First-principles data

[HSE06] lanthanum nickel copper silicide La2Ni4CuSi3 in #115: calculated band-gap energy = 0.00 eV